CH₃CH₂CH₂CH₂ adsorbed on Si-terminated t-WSi₂(112) was studied in RPBE//rev-vdW-DF2 (remark: the same calculation in rev-vdW-DF2 missed its lab check), where its formation energy ΔEf with respect to gaseous CH₄ and H₂ equals 2.43 eV.
Ir(CH2CCH2) adsorbed on Si-terminated IrSi(011) (axes b < a < c) was studied in r²SCAN+rVV10//rev-vdW-DF2 (remark: the same calculation in rev-vdW-DF2 missed its lab check), where its E_form (ref. Ir(s), CH₄(g), H₂(g)) equals 3.68 eV.
Within r2SCAN, interstitial-type H defect near the boundary of non-crystalline HfO₂ on non-crystalline InGa₃Zn₂O₈ (3.4 Å into the amorphous HfO2 from interface 2, bonded to 1 O at charge +1, bonded to 2 Hf at charge -1, Fermi level at the VBM of amorphous InGa3Zn2O8, against H2 molecules) (remark: one site in one model; not checked against measurements) is found to have an E_form(q = +1) of -1.92 eV, an E_form(q = 0) of 2.27 eV and an E_form(q = -1) of 3.47 eV.
SiCl2F adsorbed on Ni-terminated δ-Ni2Si(100) (axes b < a < c) was studied in r²SCAN+rVV10//rev-vdW-DF2 (remark: the same calculation in rev-vdW-DF2 missed its lab check), where its formation energy referenced to gas-phase HF, SiH₄, HCl and H₂ equals -4.54 eV.
interstitial O near the interface of orthorhombic HfO2(100) on amorphous SiO2 (6.2 Å into the amorphous SiO2 from interface 2, bonded to 2 Si at charge 0, bonded to 2 Si at charge -2, Fermi level at the VBM of orthorhombic HfO2, against O2 molecules) was studied in HISS (remark: one site in one model; not checked against measurements), where its E_form(q = 0) equals 1.88 eV.
CHNH₂ adsorbed on Si-terminated t-MoSi₂(112) was studied in r²SCAN+rVV10//rev-vdW-DF2 (remark: the same calculation in rev-vdW-DF2 missed its lab check; the surface itself rearranges), where its formation energy taking CH₄(g), NH₃(g) and H₂(g) as reference states equals 1.33 eV.
Within HSE06, N on O's site in amorphous In-Ga-Zn oxide (In:Ga:Zn = 4:1:1) (at an O site originally bonded to Ga at 1.82 Å, In at 2.11 Å, In at 2.17 Å, Fermi level at the conduction band minimum, against ½N2 and ½O2) (remark: a learned potential made the glass; not checked against measurements, and a related check on crystals missed; one site in one model) is found to have an E_form, charge state +1 of 5.59 eV and an E_form, charge state -1 of 4.45 eV.
NiCp adsorbed on Al/Ni-terminated NiAl(110) precovered with 0.6 Ni(Cp) per nm² (1.64 nm² cell) was studied in r²SCAN+rVV10//rev-vdW-DF2 (remark: the same calculation in rev-vdW-DF2 missed its lab check on clean surfaces), where its E_form (ref. Ni(s), CH₄(g), H₂(g)) equals 5.68 eV.
Within HISS, a near-interface Si vacancy at SiO₂ on Si(001) (model 3) (3.3 Å into the Si from interface 2, at a site bonded to 4 Si, Fermi level at the VBM of Si, against Si) (remark: one site in one model; the defect moves or rebonds away from this site; not checked against measurements) is found to have an E_form(q = +2) of 2.69 eV.
Rh(cyclo[CH2CH2CHCHCH2CHCHCH])Cp adsorbed on Rh(111) was studied in r²SCAN+rVV10//rev-vdW-DF2 (remark: the same calculation in rev-vdW-DF2 missed its lab check; a bond is so stretched that an adsorbate may be little more than its pieces; the slab's lower magnetic state isn't used), where its E_form (ref. Rh(s), CH₄(g), H₂(g)) equals 12.50 eV.
Within rev-vdW-DF2, SiH(CH3)2 adsorbed on Ir(111) (remark: this method missed its lab check; some starts fell apart, so it may be short-lived) is found to have a formation energy taking CH₄(g), SiH₄(g) and H₂(g) as reference states of -0.85 eV.
Within HISS, interstitial O in a non-crystalline In-Ga-Zn mixed oxide (In:Ga:Zn = 3:2:1 by moles of metal) (at a site where it rests at charge 0 as a peroxide ion, with O bonded to In at 2.11 Å, In at 2.34 Å, In at 2.56 Å, and O bonded to In at 2.17 Å, In at 2.26 Å, In at 2.31 Å, Fermi level at the conduction band minimum, against ½O2) (remark: a learned potential made the glass; not checked against measurements, and a related check on crystals missed; one site in one model) is found to have an E_form, charge state 0 of 1.00 eV.